DFT results

P63mc PbI2(0001) [4H polytype] on R-3m KBiS2(10-14)
functional: r2SCAN+rVV10 with HSE06 band edges
valence band offset ΔEv (positive if lower in KBiS₂): -1.34 eV
conduction band offset ΔEc (positive if lower in KBiS₂): -0.835 eV

Zn0.4375Cd0.5625Se/Cd0.625Mg0.375S on Zn0.625Cd0.375Se(001)
functional: HSE06 + spin-orbit coupling
conduction band offset ΔEc (positive if lower in Zn₀.₄₃₇₅Cd₀.₅₆₂₅Se): 0.283 eV
valence band offset ΔEv (positive if lower in Cd₀.₆₂₅Mg₀.₃₇₅S): 0.867 eV
calculated energy gap of Zn₀.₄₃₇₅Cd₀.₅₆₂₅Se: 1.67 eV
calculated energy gap of Cd₀.₆₂₅Mg₀.₃₇₅S: 2.82 eV

LiCl (100) on top of rhombohedral CuAlO₂ (011̄2)
functional: r2SCAN+rVV10
work of separation per unit area: 0.431 J/m2
minimum distance across the interface d_min: 1.98 angstrom
dipole-induced potential shift at the interface: -0.255 eV

Fm-3m MgO(100) on P63/mmc LiNbO2(0001)
functional: r2SCAN+rVV10 with HSE06 band edges
valence band offset ΔEv (positive if lower in LiNbO₂): -3.92 eV
conduction band offset ΔEc (positive if lower in LiNbO₂): 0.410 eV

NiGe/BeTe (001) metal-semiconductor junction
functional: r2SCAN meta-GGA
energy per unit interface area: 1.20 J/m2

TlInSe₂ (100) on a SrF₂ (111) substrate
functional: r2SCAN+rVV10 with HSE06 band edges
valence band offset ΔEv (positive if lower in SrF₂): 3.98 eV
conduction band offset ΔEc (positive if lower in SrF₂): -4.14 eV

Fm-3m CaF2(110) on P4/nmm PrOI(001)
functional: r2SCAN+rVV10
work of separation per unit area: 0.213 J/m2
minimum distance across the interface d_min: 3.35 angstrom
dipole-induced potential shift at the interface: -0.0415 eV

junction between In₀.₅Ga₀.₅As₀.₉₃₇₅Sb₀.₀₆₂₅ and Al₀.₆₈₇₅Ga₀.₃₁₂₅As₀.₃₇₅Sb₀.₆₂₅, strained to InP (001)
functional: HSE06 + spin-orbit coupling
conduction band offset ΔEc (positive if lower in In₀.₅Ga₀.₅As₀.₉₃₇₅Sb₀.₀₆₂₅): 1.01 eV
valence band offset ΔEv (positive if lower in Al₀.₆₈₇₅Ga₀.₃₁₂₅As₀.₃₇₅Sb₀.₆₂₅): -0.181 eV
calculated energy gap of In₀.₅Ga₀.₅As₀.₉₃₇₅Sb₀.₀₆₂₅: 0.562 eV
calculated energy gap of Al₀.₆₈₇₅Ga₀.₃₁₂₅As₀.₃₇₅Sb₀.₆₂₅: 1.39 eV

TaON (100) on top of polar orthorhombic ZrO₂ (100), lattice match 2
functional: r2SCAN+rVV10
work of separation per unit area: 2.98 J/m2
minimum distance across the interface d_min: 1.97 angstrom
dipole-induced potential shift at the interface: 0.305 eV

interface between In (101) and Ti-terminated Ti₃AlC₂ (0001)
functional: r2SCAN+rVV10
interface separation energy: 3.17 J/m2
min(W_sep, 2γ_metal): 1.03 J/m2
contact angle: 0 deg
interlayer distance at the interface: 2.41 angstrom

I4/mcm Ta2B(101) on Pnma YScO3(001)
functional: r2SCAN+rVV10
remark: this method failed a lab check: work of separation
work of separation per unit area: 2.56 J/m2

RbF (100) on a BaO (100) substrate
functional: r2SCAN+rVV10 with HSE06 band edges
valence band offset ΔEv (positive if lower in BaO): -3.90 eV
conduction band offset ΔEc (positive if lower in BaO): 0.616 eV

NbSi₂ (101̄0) on top of SiGe (110)
functional: r2SCAN+rVV10
remark: this method failed a lab check: work of separation
work of separation per unit area: 2.34 J/m2

KDyS₂ (0001) on a rhombohedral Al₂O₃ (0001) substrate
functional: r2SCAN+rVV10 with HSE06 band edges
remark: 4f levels left out
valence band offset ΔEv (positive if lower in Al₂O₃): 2.63 eV
conduction band offset ΔEc (positive if lower in Al₂O₃): -2.40 eV

Fm-3m CaS(100) on Fm-3m NiO(100)
functional: r2SCAN+rVV10 with HSE06 band edges
valence band offset ΔEv (positive if lower in NiO): -0.315 eV
conduction band offset ΔEc (positive if lower in NiO): -1.55 eV

P4/mmm Sr2Nb5O9(001) on Fm-3m MgO(100)
functional: r2SCAN+rVV10 with HSE06 band edges
remark: this method failed a lab check: a barrier's change between two metals on one substrate
n-type SBH: 3.26 eV
p-type SBH: 3.43 eV